formula & space group & system & theory & remark & result \\
\hline
BaAgInP2 & C2/m & (110) surface, 8.1 Å film & r2SCAN+D4 & - & γ$_{surf}$ 0.66 J m-2 \\
KTaO3 & Pm-3m & Ag substituting for Ta, 1 in 8 & vdW-DF-C09 & doubtful & cell spin magnetic moment 0.465 Bohr magnetons; maximum local spin moment 0.183 Bohr magnetons \\
monoclinic RuCo$_2$Ni$_2$(100) surface & C2/m, no. 12 & 10.8 Å slab & AM05 & - & electron work function 4.73 eV \\
GaAlBAs3 & Imm2 & (100) surface, 9.4 Å film & HSE06 & - & conduction band minimum below the vacuum level 4.57 eV \\
orthorhombic La$_4$Pt$_3$Cu & Pmm2, no. 25 & neutral copper interstitial, relative to the pure elements, supercell of 32 atoms & PET-MAD-S 1.6 (machine-learned potential) & - & formation enthalpy 0.74 eV \\
monoclinic Bi$_2$Sb$_4$SeTe$_8$ & Cm, no. 8 & freestanding sheet, thickness 1 layer & HSE06+D3 & doubtful & conduction band minimum below the vacuum level 4.17 eV \\
Mg4IrCu2 & R-3m & (0001) surface, 7.0 Å film & r2SCAN & - & mean nearest-neighbour distance 2.585 Å; slab thickness between the outermost nuclei 5.288 Å; minimum nearest-neighbour distance 2.541 Å \\
Ni2AgCu5 & Pmm2 & (110) surface, 4.2 Å film & r2SCAN & - & γ$_{surf}$ 1.55 J m-2 \\
orthorhombic CaIrIn$_4$(001) surface & Pmma, no. 51 & 14.9 Å slab & PBEsol & - & γ$_{surf}$ 0.95 J m-2 \\
monoclinic In$_2$Ga$_3$N$_3$As$_2$ & Cm, no. 8 & - & PBEsol & - & polycrystalline transverse sound velocity 2.712 km s⁻¹; Debye temperature from elastic wave velocities 353.0 K \\
trigonal ordered In$_{0.5}$Ga$_{0.5}$As$_{0.25}$Sb$_{0.75}$ & P3m1, no. 156 & - & HSE06 & doubtful: it includes the strain energy of another functional's geometry & ΔH$_f$ -0.20 eV per atom \\
hexagonal Sc$_5$Si$_3$ & P6$_3$/mcm, no. 193 & hafnium atom occupying a scandium lattice site (8-fold site), substitution level 1/30 & vdW-DF-cx & - & density of states N(E) averaged over approximately E$_F$ ± 0.4 eV 0.713 states/eV per atom \\
orthorhombic Ba$_2$Pt$_3$(110) surface & Cmce, no. 64 & 7.3 Å slab & AM05 & - & calculated band gap 0.00 eV \\
Cd2HgSe2Te & Cm & (010) surface, 11.0 Å film & HISS & - & conduction band minimum below the vacuum level 4.18 eV \\
tetragonal ScZrRuIn(110) surface & P4mm, no. 99 & 9.1 Å slab & r2SCAN+SOC & - & calculated band gap 0.00 eV \\
monoclinic HfTi$_5$C$_3$ & C2/m, no. 12 & neutral missing carbon atom (site 1 of 4), relative to the pure elements, supercell of 36 atoms & r2SCAN+D3(BJ)-ATM & - & formation enthalpy 2.61 eV \\
In5N2PAs2 & R3m & (11-20) surface, 3.9 Å film & r2SCAN & - & conduction band minimum below the vacuum level 3.79 eV \\
orthorhombic Pt$_5$Ag$_3$ & Cmmm, no. 65 & - & r2SCAN & - & ΔH$_f$ 0.01 eV per atom \\
orthorhombic BeZnS$_2$ & Pmc2$_1$, no. 26 & - & PET-OMAD-S (machine-learned potential) & - & lowest zone-center optical phonon frequency (negative if imaginary) 79.02 1/cm \\
cubic Ni$_3$In$_7$ & Im-3m, no. 229 & - & r2SCAN & - & density of states N(E) averaged over approximately E$_F$ ± 0.4 eV 0.275 states/eV per atom \\
monoclinic Sn$_3$Se$_4$ & C2/m, no. 12 & - & r2SCAN & - & unit cell dimension a 15.49 Å; unit-cell parameter b 4.030 Å; lattice constant c 6.997 Å; ρ$_{calc}$ 5.691 g/cc; mean nearest-neighbour distance 2.815 Å; angle between the a and c axes of the conventional cell 116.1 degrees \\
trigonal BaSc$_2$S$_3$(11-20) surface & P-3m1, no. 164 & 3.8 Å slab & r2SCAN+SOC & - & electron work function 2.11 eV \\
monoclinic Ge$_7$C & Pm, no. 6 & gallium atom occupying a germanium lattice site (site 3 of 7), substitution level 1/28 & SOGGA & doubtful: it includes the strain energy of another functional's geometry & ΔE$_{sub}$ -0.02 eV \\
Ga7As5Sb2 & R3m & - & PET-OMat-S+D3(BJ) (machine-learned potential) & - & ΔH$_f$ -0.21 eV per atom \\